Calculated properties

AgBiP2S6 (P-1) by r2SCAN+rVV10 → elastic tensor component C44 23.5 GPa, elastic tensor component C55 20.4 GPa, elastic tensor component C66 13.6 GPa, elastic tensor component C14 -8.0 GPa, elastic tensor component C15 0.3 GPa, elastic tensor component C16 0.5 GPa
Al₂O₃ (C2/m, no. 12) by r²SCAN → elastic tensor component C44 122 GPa, elastic tensor component C55 39.9 GPa, elastic tensor component C66 60.5 GPa, elastic tensor component C15 -2.2 GPa, elastic tensor component C25 -42.9 GPa, elastic tensor component C35 29.5 GPa
VW₄Mo₄ (Fmmm, no. 69) by r²SCAN → elastic tensor component C11 458 GPa, elastic tensor component C12 176 GPa, elastic tensor component C13 223 GPa, elastic tensor component C22 510 GPa, elastic tensor component C23 177 GPa, elastic tensor component C33 463 GPa
ScFe₆Ga₆ (Immm, no. 71) by r²SCAN → elastic tensor component C44 49.8 GPa, elastic tensor component C55 81.1 GPa, elastic tensor component C66 54.2 GPa
La₃NiGeS₇ (P1, no. 1) by r²SCAN → elastic tensor component C11 92.0 GPa, elastic tensor component C12 45.9 GPa, elastic tensor component C13 46.2 GPa, elastic tensor component C22 104 GPa, elastic tensor component C23 46.6 GPa, elastic tensor component C33 104 GPa
WNi6Cu (P4/mmm) by r²SCAN → elastic tensor component C11 321 GPa, elastic tensor component C12 193 GPa, elastic tensor component C13 197 GPa, elastic tensor component C33 305 GPa, elastic tensor component C44 148 GPa, elastic tensor component C66 133 GPa
MgPtAu₂ (I4̄m2, no. 119) by r²SCAN → elastic tensor component C11 201 GPa, elastic tensor component C12 135 GPa, elastic tensor component C13 124 GPa, elastic tensor component C33 204 GPa, elastic tensor component C44 57.4 GPa, elastic tensor component C66 78.1 GPa
PtP₂O₆F₂ (P3̄, no. 147) by r2SCAN+rVV10 → elastic tensor component C11 112 GPa, elastic tensor component C12 15.6 GPa, elastic tensor component C13 17.1 GPa, elastic tensor component C33 36.2 GPa, elastic tensor component C44 24.2 GPa, elastic tensor component C14 -12.2 GPa
C₁₂H₈CdN₁₀S₂ (Aea2, no. 41) by r2SCAN+rVV10 → elastic tensor component C11 35.5 GPa, elastic tensor component C12 6.2 GPa, elastic tensor component C13 18.4 GPa, elastic tensor component C22 18.5 GPa, elastic tensor component C23 7.5 GPa, elastic tensor component C33 26.4 GPa
Pr₂MoB₂O₉ (P1̄, no. 2) by r²SCAN → elastic tensor component C11 134 GPa, elastic tensor component C12 60.7 GPa, elastic tensor component C13 54.1 GPa, elastic tensor component C22 210 GPa, elastic tensor component C23 59.2 GPa, elastic tensor component C33 134 GPa
YNiF₅ (C2/c, no. 15) by r2SCAN+U → elastic tensor component C46 -10.2 GPa
Mn₂HfTaO₈ (Cmmm, no. 65) by r2SCAN+U → elastic tensor component C11 498 GPa, elastic tensor component C12 26.0 GPa, elastic tensor component C13 113 GPa, elastic tensor component C22 331 GPa, elastic tensor component C23 150 GPa, elastic tensor component C33 476 GPa
InNb₂O₆ (C2/m, no. 12) by r²SCAN → elastic tensor component C11 171 GPa, elastic tensor component C12 79.6 GPa, elastic tensor component C13 54.8 GPa, elastic tensor component C22 256 GPa, elastic tensor component C23 29.8 GPa, elastic tensor component C33 97.1 GPa
LaPt₃Sn (P4mm, no. 99) by r²SCAN → elastic tensor component C11 174 GPa, elastic tensor component C12 82.1 GPa, elastic tensor component C13 90.0 GPa, elastic tensor component C33 186 GPa, elastic tensor component C44 44.5 GPa, elastic tensor component C66 53.5 GPa
C40H24CuN6O6 (P-1) by r2SCAN+rVV10 → elastic tensor component C11 60.0 GPa, elastic tensor component C12 14.0 GPa, elastic tensor component C13 25.2 GPa, elastic tensor component C22 18.7 GPa, elastic tensor component C23 9.3 GPa, elastic tensor component C33 24.5 GPa
NaDyNiWO₆ (P2₁, no. 4) by r2SCAN+U → elastic tensor component C11 243 GPa, elastic tensor component C12 115 GPa, elastic tensor component C13 98.9 GPa, elastic tensor component C22 249 GPa, elastic tensor component C23 104 GPa, elastic tensor component C33 242 GPa